wurtzite-stannite Cu2ZnSiS4, +1.5% axial strain along [001] at fixed cross-section; r2SCAN; median energy of the optical transitions 6.117 eV; energy relative to the unstrained cell 2.046 meV/atom; uniaxial stress, positive in tension 2.559 GPa
Ti2V2Si2C [Cm], at 6 gigapascals; r2SCAN; lattice constant a 9.900 Å; lattice constant b 2.958 Å; lattice constant c 7.190 Å; density 4.930 g/cm³; mean distance to the nearest neighbour 2.150 Å; shortest distance from Si to its first shell of neighbours 2.423 Å
Ag2SiS3 [Cc]; HSE06; theoretical band gap 2.54 eV
FeCo3Zn4 [P4/mmm], (001) biaxial strain, ε = +1.5%; PBEsol+DMFT; theoretical band gap 0.00 eV
ordered Ga0.5Al0.5N [P6_3mc]; mTASK; theoretical smallest direct gap 3.975 eV
C40 TiSi2 [P6222], +2% biaxial strain in the (10-10) plane, other dimensions held; LDA; density of states within about 0.2 eV of the Fermi level 0.413 states/eV per atom; energy relative to the unstrained cell 13.93 meV/atom; mean in-plane stress, positive in tension 7.970 GPa
Pb3HfTiMnO9 [P3m1]; LDA (remark: doubtful: it includes the strain energy of another functional's geometry); formation energy -2.36 eV/atom
ZrPd2PtSi4 [Pm]; MACE-MPA-0 (machine-learned potential); volume 15.8 Å³/atom
TaW3S5Te3 [P3m1], (0001) in-plane biaxial strain of -2.25%, no out-of-plane cell relaxation; HSE06+D3(BJ); density of states within about 0.4 eV of the Fermi level 0.170 states/eV per atom
SiSe2 [P-3m1]; M06-SX; theoretical smallest direct gap 2.084 eV; hole mass (harmonic mean over directions) 0.342 m_e
CuAuSn [I4/mmm]; v2-sregTM; density of states within about 0.2 eV of the Fermi level 0.298 states/eV per atom
InGa5PSb5 [P3m1]; vdW-DF2; volume 32.4 Å³/atom
Cu2Co7Ni [P3m1], at 20 GPa; PBEsol+DMFT; largest lasting moment of a d shell in the paramagnet 0.625 μB; largest instantaneous moment of a d shell 1.557 μB; mass enhancement of the quasiparticles 1.887
Fe2NiB3 [R32]; PBEsol; lowest optical phonon at the zone centre (negative if imaginary) 201.5 cm⁻¹
InAl5AsSb5 [P3m1]; r2SCAN; theoretical band gap 0.27 eV
Hf3VC3N [R3m]; PBEsol; bulk modulus 267 GPa
ZrIr2Si [Cmcm], -2.25% biaxial strain in the (010) plane; PET-OMat-S (machine-learned potential); volume 15.4 Å³/atom
Co2Sn3Pb [Pn-3m]; PBEsol; volume 19.8 Å³/atom
CuGa2PSe2 [I-4m2]; MS2 (remark: doubtful: it includes the strain energy of another functional's geometry); formation energy -0.42 eV/atom
Au8Mg3 [C2/m]; PBEsol; theoretical band gap 0.00 eV
NiPt5Zn4 [P4/mmm]; rVV10; density of states within about 0.2 eV of the Fermi level 0.572 states/eV per atom; spin polarisation near the Fermi level -45.67 %; shear modulus (Hill average) 57.88 GPa; Young's modulus (Hill average) 156.2 GPa; elastic constant C11 273.0 GPa; elastic constant C12 101.3 GPa
Na2CuSbS4 [I-42m]; PET-MAD-S 1.6 (machine-learned potential); elastic constant C44 2.46 GPa; Poisson's ratio (Hill average) 0.403
AuHg2GaSe3S [Cm]; PBEsol; theoretical band gap 0.00 eV
SO2 [Aea2]; r²SCAN+D3(BJ); mean electron effective mass 2.41 m_e
Ca2Al3GaTe8 [C2]; HSE06; theoretical smallest direct gap 2.907 eV
BaAl2ZrO6 [R32]; r2SCAN; formation energy -3.21 eV/atom
Mg2Cd8S6TeSe3 [Pm], at 4 gigapascals; r2SCAN; volume 25.2 Å³/atom
Mg5S3Se2 [Cm]; PBE0; theoretical band gap 4.57 eV
La2Zn3In5 [C2]; PBEsol; formation energy -0.35 eV/atom
LaWO4 [C2/c], (010) biaxial strain, ε = +2%; PBEsol; density of states within about 0.4 eV of the Fermi level 0.466 states/eV per atom; energy relative to the unstrained cell 7.050 meV/atom; mean in-plane stress, positive in tension 4.173 GPa
Sc5Pt4Zn [P4/mmm]; MACE-MPA-0 (machine-learned potential); elastic constant C44 55.63 GPa; Poisson's ratio (Hill average) 0.337; longitudinal speed of sound in a polycrystal 4.174 km/s; transverse speed of sound in a polycrystal 2.070 km/s; elastic Debye temperature 263.9 K
C5H10N2NiO8 [P-1]; BEEF-vdW; largest spin moment on one atom 1.633 μB